## theta-Al2O3, N–H complex (N(O)–H(i)), lowest-energy configuration for each charge state
r2SCAN meta-GGA results
remark: not checked against measurements
lowest eigenvalue of the elastic dipole tensor in charge state 0 (positive for lattice expansion): 2.6 eV
middle principal value of the elastic dipole tensor P_ij at q = 0 (positive = expands the crystal): 4.2 eV
largest principal value of the elastic dipole tensor in charge state 0 (positive for lattice expansion): 7.0 eV